Calculated properties

wurtzite gallium nitride in P63mc, no. 186, oxygen-beryllium pair (O_N–Be_Ga), defect charge 0, point group C3v / PBEsol at r²SCAN's lattice / average Be–N bond length over 3 bonds to the defect Be: 1.751 Å / average O–Ga bond length over 3 bonds to the defect O: 1.977 Å